We ran r²SCAN on anhydrous copper nitroprusside (FeCuC5N6O) (biaxially strained by +2.4% in the (001) plane) and found that its computed band gap is 1.49 eV.